When Cs2SnCl2At2 (I4/mmm) is calculated with PBEsol, the elastic constant C13 is 4.51 GPa, the elastic constant C33 is 24.91 GPa, the elastic constant C44 is 0.65 GPa and the Poisson's ratio (Hill average) is 0.365.
We ran HSE06 on VIr3 (I4/mmm) and found that its elastic constant C13 is 232.3 GPa, its elastic constant C33 is 629.5 GPa, its elastic constant C44 is 271.8 GPa, its Poisson's ratio (Hill average) is 0.248, its longitudinal speed of sound in a polycrystal is 5.859 km/s and its transverse speed of sound in a polycrystal is 3.391 km/s.